Computed values

CrTa4ZrB6 (P2/m, #10) by r2SCAN meta-GGA => elastic Debye temperature 536.0 K
Ga4PAs3 (Amm2, #38) by PET-OMAD-S+D3(BJ) (machine-learned potential) => elastic Debye temperature 329.3 K
MgInAlTe4 (I-4, #82) by DFT (PBEsol) => elastic Debye temperature 181.4 K
hcp Fe (P63/mmc) by r2SCAN meta-GGA => elastic Debye temperature 706.9 K; vs experimental value: Fe (α, Im-3m): Debye temperature = 470 K (bulk)
In4GaP2As3 (Cm, #8) by PET-OMAD-S (machine-learned potential) => elastic Debye temperature 261.0 K
CdTiGa2 (P4/mmm, #123) by WC => elastic Debye temperature 353.6 K
Li4FeN2 (Immm, #71) by r2SCAN meta-GGA => elastic Debye temperature 525.7 K
YS2 (C2/m, #12), in the LuS2 lattice by DFT (PBEsol) => elastic Debye temperature 341.6 K